## zinc blende indium(III) phosphide, N–vacancy defect pair (NP–VIn), charge -2, spin 1/2, about Cs symmetry, nucleus: P with 3 In at 2.55 to 2.56 Å, with the most spin
HSE06 hybrid DFT results
remark: the isotropic part lacks core polarization
isotropic ³¹P hyperfine coupling constant: 287 MHz
³¹P anisotropic hyperfine coupling constant b (A∥ = a + 2b): 241 MHz

## zinc-blende ZnS(110), with one H2S for each top Zn, a third of them split into SH and H, C atom (in C5H16NSi, which has no bond to the surface; bonded to 3 H and N; one of 2 alike) of reacted SiMe3(NMe2) (turned into C5H16NSi (with H from the slab, with no bond to the surface)), coverage 0.82 per nm²
r2SCAN+rVV10 results
remark: the surface is metastable, as it has a lower form; other products may be lower
C-H bond distance: 1.09 angstrom
C-N bond distance: 1.49 angstrom
height h above the top non-H atom of the adsorbate-free slab: 1.9 angstrom

## a regular O atom near the interface of amorphous Al2O3 on SnO(001), 3.8 Å into the amorphous Al2O3 from interface 1, total charge +1, reaction: O-H → H on another O, sought towards the channel's middle
r2SCAN+rVV10 results
remark: one path at one site in one model; not checked against measurements
E_TS − E_IS: 0.25 eV
activation energy for the reverse reaction, E_a,r: 2.06 eV
ΔE = E_final − E_initial: -1.82 eV

## cubic diamond (carbon), substitutional vanadium dopant, charge -1, spin 1, about Td symmetry, nucleus: C with 4 C at 1.53 to 1.55 Å, 4.38 Å from the atom with the most spin, mean of 12 alike
r2SCAN on HSE06 geometries results
integrated spin magnetization in the atom's Voronoi volume: 0.001 electrons